Within rev-vdW-DF2//r2SCAN+rVV10, bis(cyclopentadienyl)dihydridomolybdenum adsorbed on a full inhibitor layer of (dimethylamino)trimethylsilane (bound by SiMe3(NMe2) + H* → SiC3H9* + C2H7N; 2.7 per nm²) on a-Al2O3 (7.2 OH/nm²) (1.11 nm² cell) (remark: not checked against measurements; one patch of a glass that a learned potential made; the slab has a lower form) is found to have a molecular adsorption energy (negative if bound) of -0.59 eV. Within r2SCAN+rVV10, the reaction O-H* + Hf(NEtMe)4 → O-Hf(NEtMe)3* + HNEtMe (Hf(NEtMe)4 = tetrakis(ethylmethylamido)hafnium) at a full inhibitor layer of trimethoxy(propyl)silane (bound by Si(nPr)(OMe)3 + H* → SiC5H13O2* + CH4O; 2.8 per nm²), less one molecule per cell, on a-SiO2 (4.1 OH/nm²) (1.45 nm² cell) (remark: not checked against measurements; one patch of a glass that a learned potential made; the slab has a lower form) is found to have a reaction energy (from the separated reactants to the adsorbed products) of -1.54 eV and a reaction energy (from the separated reactants to the separated products) of -0.74 eV. the gas-phase reaction SiF3(NHtBu) → SiF3(NH2) + Me2C=CH2 was studied in ωB97M-V//PBE0-D3(BJ) (remark: not checked against measurements), where its reaction enthalpy at 298 K equals 66.3 kJ/mol, its Gibbs energy of reaction at 298 K and 1 bar equals 11 kJ/mol, its Gibbs energy of reaction at 500 K and 1 bar equals -28 kJ/mol and its Gibbs energy of reaction at 700 K and 1 bar equals -67 kJ/mol. the isolated neutral O–Ga diatomic system (lowest electronic state found, relative to the separate atoms) was studied in scalar-relativistic ωB97M-V (remark: not checked against measurements), where its interaction energy (0.4 Å apart) equals 955.9 eV, its interaction energy (0.45 Å apart) equals 671.6 eV, its interaction energy (0.5 Å apart) equals 483.3 eV, its interaction energy (0.6 Å apart) equals 266.7 eV, its interaction energy (0.7 Å apart) equals 156.8 eV and its interaction energy (0.8 Å apart) equals 94.76 eV.